Calculated properties

Q: What does HSE give for Cd2SiO5 (Imm2)?
A: The calculated smallest direct band-gap energy Eg,dir is 3.04 eV.